We ran DFT-r2SCAN on a neutral Ag-on-Cu antisite in AgCu2 in I4/mmm (27-atom cell) and found that its average DOS within approximately ±0.4 eV of the Fermi level is 0.272 states/eV per atom.

We ran DFT-PBEsol on YRuSi in P4/nmm and found that its average DOS within approximately ±0.2 eV of the Fermi level is 0.674 states/eV per atom, its G_VRH is 62.62 GPa, its modulus of elasticity (Hill average) is 158.6 GPa, its elastic stiffness constant C11 is 220.3 GPa, its elastic stiffness constant C12 is 76.93 GPa and its elastic stiffness constant C13 is 72.22 GPa.

When Sb substituting for Te (site 3 of 4) in Zn2SeTe in P3m1 (1 in 12) is calculated with DFT-PBEsol, the substitutional energy is 1.33 eV.

When the (001) surface of BeP2 in P21/c (3.4 Å film) is calculated with DFT-PBEsol, the surface energy is 0.92 J m⁻².

When hexagonal lanthanum chloride is calculated with DFT-PBEsol, the volume is 25.7 Å^3/atom.

We ran HSE12s on Sc₅SiSeS₃ in Cm and found that its theoretical energy band gap is 0.00 eV.

When a 2D form of FeTaTe₂ in P3m1 (1 monolayer) is calculated with HSE06+D3(BJ) (remark: doubtful: the cells may be in different spin or electronic states, so their differences needn't come from the stated change), the ionisation energy is 4.43 eV.

We ran DFT-PBEsol on AlGa₂Hf₂(100) in Fdd2 (11.6 Å thick) and found that its electron work function is 4.05 eV.

We ran DFT-HSE06 on In₃Te in P4/mmm (remark: doubtful) and found that its average DOS within approximately ±0.2 eV of the Fermi level is 0.231 states/eV per atom.

When zinc replacing magnesium (site 1 of 2) in YMg₆Ca in P4/mmm (substituted fraction x = 1/24) is calculated with LAK, the average DOS within approximately ±0.4 eV of the Fermi level is 0.640 states/eV per atom.

When a film, in (11-20) orientation, of VTi₂WC₄ (ca. 8 Å thick, outermost titanium exchanged for hafnium) is calculated with DFT (LDA), the average DOS within approximately ±0.2 eV of the Fermi level is 0.370 states/eV per atom.

We ran DFT-HSE06 on ordered CdS₀.₅Se₀.₅(110) in I4₁/amd (3.9 Å thick) and found that its theoretical energy band gap is 1.85 eV.

When a neutral oxygen self-interstitial in barium cobaltite in R-3m (30 atoms per supercell) is calculated with DFT-PBEsol, the average DOS within approximately ±0.4 eV of the Fermi level is 0.554 states/eV per atom, the spin polarisation of the electronic states near the Fermi level is -61.76 %, the total spin magnetic moment of the cell is 6 μ_B and the highest spin moment of any atom is 0.783 μ_B.

We ran CAM-B3LYP on sulfur replacing oxygen in WNa₃O₄Cl in P4/nmm (substituted fraction x = 1/16) and found that its theoretical maximum gap around the Fermi energy is 7.875 eV and its theoretical gap between the highest occupied and lowest unoccupied levels is 7.875 eV.

We ran DFT-PBEsol on Hf2Zr2C3 in P-1 (remark: doubtful: it relaxed to a cell whose proportions differ from the given one's by over 8%) and found that its volume is 14.3 Å^3/atom.

We ran SevenNet-l3i5 (machine-learned potential) on Pt₃S₂O₂ in P4₂32 and found that its heat of formation is -0.06 eV per atom.